| Crystal | Symmetry | Theory | Remark | Enthalpy of mixing ΔH_mix from the Fm3̄m end members CsH and RbH [meV atom⁻¹] |
|---|---|---|---|---|
| ordered Cs₀.₅Rb₀.₅H | No. 123 | WC | - | 10.98 |
| ordered Cs₀.₂₅Rb₀.₇₅H | No. 221 | PBE | doubtful: it includes the strain energy of another functional's geometry | 8.71 |